First-principles data

Cs3Ho2YSe6 in C2/m by PET-OMat-S+D3(BJ) (machine-learned potential) (remark: not the ground state) → polycrystalline transverse sound velocity 2.026 km s⁻¹, Θ_D (elastic) 211.9 K
Ba2SrS3 in P-3m1, (10-10) surface, 3.8 Å film by AM05 → IP 2.93 eV
NbTa4CN4 in P3m1, neutral vacant Ta site (Va_Ta) (site 2 of 4), 40-atom simulation cell, with respect to the elemental phases by TPSS (remark: doubtful: it includes the strain energy of another functional's geometry) → formation enthalpy 3.79 eV
InLa3Mg2 in C2/m, Cd atom occupying an In lattice site (Cd_In), 1/4 substitution by DFT-PBEsol → substitutional energy 0.46 eV